First-principles data

Compound & Case & Theory & Remark & Infrared intensity (per cell, field normal to the surface) [km/mol] \\
\hline
α-quartz SiO₂(10-10) with 7.6 vicinal silanols per nm² & band of the rock of CH3 bonded to Si (mixed with the antisymmetric Si-C stretch of CH3 bonded to Si; motion of the slab's own bonds; the 3rd highest in wavenumber of 3 such; 2 modes per cell) at the reacting site after the step O-H* + SiMe3(NMe2) → O-SiMe3* + HNMe2, supercell cross-section 1.3 nm² & rev-vdW-DF2 & not checked against measurements; the product may have lower forms; less sure, as it couples to atoms that were held & 1.8 \\